When substitutional Ti on the In site complexed with substitutional Mg on the In site in bixbyite In2O3 (charge +1, spin 1/2, on the In site with 6 O at a mean 2.18 Å and the In site with 6 O at a mean 2.19 Å, about C1 symmetry, nucleus: O with 1 Ti at 1.93 Å, 1 In at 2.36 Å and 1 Mg at 2.48 Å, with the most spin) is calculated with HSE (remark: a lower, rearranged state exists), the integrated p spin density inside the atomic PAW sphere is 0.549 electrons.
When the band of the Hf-N stretch of N bonded to two C and Hf (mixed with the rock of CH3 bonded to N; symmetric N-C stretch of CH3 bonded to N; 2 modes per cell) at the reacting site after the step O-H* + Hf(NMe2)4 → O-Hf(NMe2)3* + HNMe2 on Ge(100)-(2×1), with one OH and one H on each dimer, and every OH on the same side of the row (1.3 nm² cell) is calculated with r2SCAN+rVV10 (remark: the product may have lower forms), the harmonic vibrational frequency of the band's lowest mode is 508 1/cm, the ω_harm (highest mode of the band) is 538 1/cm, the ν̃_harm (E ⊥ surface) is 528 1/cm and the ω_harm (E ∥ surface) is 513 1/cm.
We ran r2SCAN+rVV10//rev-vdW-DF2 on the reaction Ir(Me-amd)(CO)2* → Ir(Me-amd)(CO)* + CO* on Ir(111) precovered with 7.4 Si per nm² (1.61 nm² cell, Me-amd: N,N'-dimethylacetamidinate) (remark: the same calculation in rev-vdW-DF2 missed its lab check on clean surfaces' barriers; the surface itself rearranges; the barrier may be far too high, as the path may not begin at the reactant's lowest pose) and found that its activation barrier relative to the adsorbed reactant is 1.96 eV.
We ran HSE06-D3(BJ)//r2SCAN+rVV10 on the reaction H* + H* → H2(g) (recombinative desorption) at two bonded surface atoms (B-H and N-H) on otherwise clean GaN(10-10) (1.32 nm² cell) (remark: r2SCAN+rVV10 missed its lab check on barriers) and found that its activation barrier is 2.08 eV and its reverse barrier from the adsorbed products is 1.30 eV.